Simulation summary

Q: What does HSE06 give for wz-GaN:Sr,Zr with 25% Sr and 25% Zr as percentages of all cation sites (zero external stress, random alloy modelled by one Ga₂₄Sr₁₂Zr₁₂N₄₈ SQS) (remark: not checked against measurements)?
A: The electromechanical coupling kt² is 11.8 %.

Task: estimate the r²SCAN result for a Zn atom (bonded to 4 O; 3.13 Å from the defect) at an O vacancy (charge +2; the missing O was bonded to 2 In and 2 Zn; nearest metals In at 2.0 Å, Zn at 2.5 Å, In at 2.6 Å, Zn at 3.1 Å and Zn at 3.3 Å) in amorphous InGaZnO4 of low density (5.53 g/cm³) (remark: such values missed their lab check; a learned potential made the glass; includes a lasting rearrangement of the glass; the sign means little, as η is near 1).
Answer: quadrupole coupling C_Q of ⁶⁷Zn -18.2 MHz and field-gradient asymmetry η 0.93